TASK predicts that interstitial C near the interface of SiO2 on Si(001) (model 2) (1.3 Å into the Si from interface 1, bonded to 3 Si at charge +1, bonded to 3 Si at charge -2) (remark: one site in one model; shallow levels aren't counted) has a stable charge across the gap of Si of 0.00 e.
hybrid DFT (HSE06) gives an O vacancy near the interface of HfO2/SiO2 on Si(001) (model 2) (in amorphous SiO2, 0.8 Å from interface 1, where the upper (001) face of Si meets SiO2) (remark: one site in one model; shallow levels aren't counted) a stable charge across the gap of Si of 0.00 e.